{"compound": "monoclinic ZrO2", "space_group": "P21/c", "system": "Cl on O's site next to interstitial H, charge -1, spin 1/2, on the O site with 3 Zr at a mean 2.09 Å, about C1 symmetry, nucleus: Zr with 7 O at 2.05 to 2.28 Å, 3.17 Å from the atom with the most spin", "method": "PBEsol on HSE06 geometries", "remark": "hardly checked against measurements for such a metal; the orbital term is left out, and may be large; the isotropic part lacks core polarization", "⁹¹Zr anisotropic hyperfine coupling constant b (A∥ = a + 2b) [MHz]": -4.78}
{"compound": "hafnium zirconate (HfZrO₄)", "space_group": "Pc", "system": "Sb_Hf defect, polar orthorhombic phase, Hf and Zr in alternate (001) planes, charge 0, spin 1/2, about C1 symmetry, nucleus: Zr with 7 O at 2.05 to 2.31 Å, 3.6 Å from the atom with the most spin", "method": "hybrid DFT (HSE06)", "remark": "this charge is never the stable one; the isotropic part lacks core polarization", "⁹¹Zr anisotropic hyperfine coupling constant b (A∥ = a + 2b) [MHz]": -0.26}